Computed values

We ran HSE on SnSi4C (space group Imm2, no. 44) and found that its formation energy per atom is 0.39 eV/atom.

We ran HSE on ordered AlP0.5Sb0.5 (space group Cm, no. 8) and found that its formation energy per atom is -0.46 eV/atom.

We ran r²SCAN on AlGa4NPAs3 (space group Cm) and found that its formation energy per atom is -0.41 eV/atom.

We ran HSE on CsRhF6 (space group R-3, no. 148) and found that its formation energy per atom is -1.95 eV/atom.

We ran MS2 on CsKCdS2 (space group P3m1, no. 156) and found that its formation energy per atom is -0.87 eV/atom.

We ran HSE on Ti6SiSn2 (space group P-62m) and found that its formation energy per atom is -0.53 eV/atom.

When TiTaCr4 (space group F-43m) is calculated with MACE-MPA-0 (machine-learned potential), the formation energy per atom is -0.12 eV/atom.

We ran r²SCAN on TiIrRhCu (space group Pmmm, no. 47) and found that its formation energy per atom is -0.58 eV/atom.